DFT results

Q: What does r2SCAN give for As substituting for Si at the metastable form of the coincidence interface of Si-terminated NiSi2(111) with O-terminated α-quartz SiO2(0001) (areal solute density 1/0.88 nm⁻², commensurate 7:4 surface cells, θ = 19.1°, ε(SiO2) = 2.4%, 2.4%) (remark: not checked against measurements; an idealized interface, with no sites tried inside the SiO2; the partner has distorted; the clean interface may be only metastable; the fracture surfaces are metastable; the conductor would break within itself first; the bare oxygen-rich face may have a lower form)?
A: The E_seg^FS, substitutional solute from bulk NiSi2 to the NiSi2 fracture surface (negative = bound) is -1.93 eV.